DFT results

## SnSiGe2 [#25], -2.4% axial strain in the [100] direction
DFT-HSE06 results
energy relative to the unstrained structure: 5.781 meV/atom
axial stress under uniaxial loading (tensile positive): -3.207 GPa

## ZnBeSeTe [#160], +4.5% axial strain in the [1-100] direction
DFT-r2SCAN results
energy relative to the unstrained structure: 12.81 meV/atom
axial stress under uniaxial loading (tensile positive): 4.039 GPa